Computed values

Ga3Ca2Si in Cm
functional: r2SCAN+D3(BJ)
formation enthalpy: -0.52 eV/atom

YFrTe2 in P63/mmc
functional: optB86b-vdW
formation enthalpy: -1.41 eV/atom